DFT results

compound; space group; system; functional; mixing enthalpy ΔH_mix [meV atom⁻¹]; interaction parameter Ω [eV per shared site]; crystallographic density Dx [g/cm3]; volume expansion relative to Vegard's rule [%]
Ta0.25Hf0.75Al3; I4/mmm; randomly substituted solid solution; DFT (r2SCAN); 1.0; 0.021; 6.48; -0.1